## B2 MgAg (space group Pm-3m)
DFT (LDA) results
remark: without LO-TO splitting
top optical phonon: 216 cm-1